Calculations on gaseous VO2Cl (name: chlorodioxovanadium) with PBE0-D3(BJ)//ωB97X-D3(BJ) (remark: not checked against measurements) yield a vertical electron affinity of 2.74 eV and an adiabatic electron affinity of 3.09 eV.
Calculations on gaseous Zr(NH2) (name: amidozirconium) with PBE0-D3(BJ)//ωB97X-D3(BJ) (remark: not checked against measurements; a ground state's spin is unsure; not a one-electron transition, so may not be a spectrum's first strong band) yield a vertical electron affinity of 0.51 eV.
With ωB97M-V//ωB97X-D3(BJ), we obtain for gaseous MoCp(CO)2 (name: dicarbonyl(cyclopentadienyl)molybdenum) (remark: not checked against measurements) a vertical electron affinity of 1.25 eV, an adiabatic electron affinity of 1.45 eV and an anion vertical detachment energy of 1.81 eV.
Calculations on gaseous BBr2I (name: dibromoiodoborane) with B2GP-PLYP-D3(BJ)//ωB97X-D3(BJ) (remark: not checked against measurements) yield a vertical electron affinity of 0.47 eV, an adiabatic electron affinity of 0.99 eV and an anion vertical detachment energy of 1.90 eV.
With B2GP-PLYP-D3(BJ)//ωB97X-D3(BJ), we obtain for gaseous GeBr2I (name: dibromoiodogermyl radical) (remark: not checked against measurements; probably a little low, as the bonds to iodine come out too short) a vertical electron affinity of 2.94 eV and an anion vertical detachment energy of 4.16 eV.
With ωB97M-V//ωB97X-D3(BJ), we obtain for gaseous Ta(NtBu)H2 (name: (tert-butylimido)dihydridotantalum) (remark: not checked against measurements; spin-contaminated) a vertical electron affinity of 0.63 eV.
With CCSD(T)//ωB97X-D3(BJ), we obtain for gaseous Si(SiH3)F (name: fluoro(silyl)silicon) (remark: not checked against measurements) a vertical electron affinity of 1.11 eV, an adiabatic electron affinity of 1.28 eV and an anion vertical detachment energy of 1.44 eV.
Calculations on gaseous Hf(MeCp)Me (name: methyl(methylcyclopentadienyl)hafnium) with B2GP-PLYP-D3(BJ)//ωB97X-D3(BJ) (remark: not checked against measurements; spin-contaminated) yield a vertical electron affinity of 0.37 eV, an adiabatic electron affinity of 0.42 eV and an anion vertical detachment energy of 0.42 eV.
Calculations on gaseous SiH3SiH (name: silylsilylene) with CCSD(T)//ωB97X-D3(BJ) (remark: not checked against measurements) yield a vertical electron affinity of 1.48 eV, an adiabatic electron affinity of 1.61 eV and an anion vertical detachment energy of 1.69 eV.
With B2GP-PLYP-D3(BJ)//ωB97X-D3(BJ), we obtain for gaseous MnI2 (name: manganese diiodide) (remark: not checked against measurements; spin-contaminated; probably a little low, as the bonds to iodine come out too short) a vertical electron affinity of 1.42 eV and an anion vertical detachment energy of 1.43 eV.
Calculations on gaseous LaCl (name: lanthanum monochloride) with B2GP-PLYP-D3(BJ)//ωB97X-D3(BJ) (remark: not checked against measurements; a ground state's spin is unsure; spin-contaminated) yield a vertical electron affinity of 0.82 eV and an adiabatic electron affinity of 0.89 eV.
Calculations on gaseous Co(MeCp) (name: (methylcyclopentadienyl)cobalt) with ωB97M-V//ωB97X-D3(BJ) (remark: not checked against measurements) yield a vertical electron affinity of 0.56 eV, an adiabatic electron affinity of 0.64 eV and an anion vertical detachment energy of 0.66 eV.